Computed values

We ran r²SCAN on a (100) surface slab of TaW (t ≈ 11 Å, outermost Ta atoms replaced with Nb) and found that its density of states within about 0.2 eV of the Fermi level is 1.065 states/eV per atom.
We ran r²SCAN on the (110) surface of tetragonal InSn (P4/mmm) (d$_{slab}$ = 4.7 Å) and found that its density of states within about 0.2 eV of the Fermi level is 0.646 states/eV per atom.
When the (001) surface of tetragonal gold dioxide (I4$_{1}$/amd) (d$_{slab}$ = 11.8 Å) is calculated with PBE+D3(BJ), the density of states within about 0.2 eV of the Fermi level is 0.806 states/eV per atom.
When a sheet of CrTaSe4 (Pmn21) (2 layers) is calculated with rev-vdW-DF2, the density of states within about 0.2 eV of the Fermi level is 0.380 states/eV per atom, the spin polarisation near the Fermi level is 14.47 % and the largest spin moment on one atom is 2.592 μB.
When the (100) surface of tetragonal gallium(III) antimonide (I-4m2) (d$_{slab}$ = 8.2 Å) is calculated with PBEsol, the density of states within about 0.2 eV of the Fermi level is 0.397 states/eV per atom.
When orthorhombic CoPt$_{2}$Cu (Pmmm) is calculated with PBEsol, the density of states within about 0.2 eV of the Fermi level is 0.893 states/eV per atom, the mean Fermi velocity is 3.445 10⁵ m/s, the spin polarisation near the Fermi level is -56.61 % and the largest spin moment on one atom is 1.989 μB.
We ran PBEsol on the (11-20) surface of CdPb (P-6m2) (5.1 Å film) (remark: doubtful) and found that its density of states within about 0.2 eV of the Fermi level is 0.517 states/eV per atom.
When the (001) surface of NiB (Cmcm) (5.9 Å film) is calculated with PBEsol, the density of states within about 0.2 eV of the Fermi level is 0.330 states/eV per atom.
When trigonal TaNb$_{3}$Mo$_{2}$ (P-3m1) is calculated with PBEsol, the density of states within about 0.2 eV of the Fermi level is 0.849 states/eV per atom.
When cubic LiRuGa$_{2}$ (Fm-3m) is calculated with r²SCAN, the density of states within about 0.2 eV of the Fermi level is 0.416 states/eV per atom and the mean Fermi velocity is 7.174 10⁵ m/s.
When ScVB2 (P21/m) is calculated with r²SCAN+rVV10, the density of states within about 0.2 eV of the Fermi level is 0.578 states/eV per atom.
When the (100) surface of orthorhombic TiVO$_{4}$ (Cmmm) (d$_{slab}$ = 9.8 Å) is calculated with PBE, the density of states within about 0.2 eV of the Fermi level is 0.338 states/eV per atom, the spin polarisation near the Fermi level is 97.35 % and the largest spin moment on one atom is 0.749 μB.
We ran rVV10 on a 2D slab of rhombohedral SnMgTiTe$_{4}$ (R3m) (1-layer-thick film) and found that its density of states within about 0.2 eV of the Fermi level is 0.530 states/eV per atom, its spin polarisation near the Fermi level is 55.96 % and its largest spin moment on one atom is 0.464 μB.
When the (100) surface of monoclinic NbW$_{2}$CN$_{2}$ (C2) (d$_{slab}$ = 9.1 Å) is calculated with PBE, the density of states within about 0.2 eV of the Fermi level is 0.375 states/eV per atom.
When the (10-10) surface of rhombohedral cobalt monoaluminide (R-3m) (d$_{slab}$ = 5.4 Å) is calculated with r²SCAN, the density of states within about 0.2 eV of the Fermi level is 0.389 states/eV per atom, the spin polarisation near the Fermi level is 19.83 % and the largest spin moment on one atom is 1.652 μB.
When the (11-20) surface of hexagonal MoRu (P-6m2) (d$_{slab}$ = 9.6 Å) is calculated with PBEsol, the density of states within about 0.2 eV of the Fermi level is 1.022 states/eV per atom.
When Heusler Ni$_{2}$MnSn is calculated with RPBE, the density of states within about 0.2 eV of the Fermi level is 0.603 states/eV per atom, the mean Fermi velocity is 4.723 10⁵ m/s, the spin polarisation near the Fermi level is -25.46 % and the largest spin moment on one atom is 3.507 μB.
When the (100) surface of Ni2InBi (Pmn21) (8.1 Å film) is calculated with PBEsol, the density of states within about 0.2 eV of the Fermi level is 0.661 states/eV per atom.
When the (101) surface of tetragonal NiIn$_{2}$ (I4/mcm) (d$_{slab}$ = 10.5 Å) is calculated with PBE (remark: doubtful), the density of states within about 0.2 eV of the Fermi level is 0.559 states/eV per atom.
When a (110) film of CoSi2 (about 8 Å thick, with Ti for the outermost Si) is calculated with LDA, the density of states within about 0.2 eV of the Fermi level is 0.793 states/eV per atom.
We ran PBE on the (11-20) surface of rhombohedral TaNbCN (R3m) (d$_{slab}$ = 7.8 Å) and found that its density of states within about 0.2 eV of the Fermi level is 0.401 states/eV per atom.
We ran PBEsol on monoclinic CuAl$_{5}$ (P2/m) and found that its density of states within about 0.2 eV of the Fermi level is 0.392 states/eV per atom.
We ran r²SCAN on the (001) surface of β-molybdenum monoboride (d$_{slab}$ = 9.2 Å) and found that its density of states within about 0.2 eV of the Fermi level is 0.612 states/eV per atom.
When rhombohedral PbHfNP (R3m) is calculated with PBEsol, the density of states within about 0.2 eV of the Fermi level is 0.300 states/eV per atom and the mean Fermi velocity is 4.451 10⁵ m/s.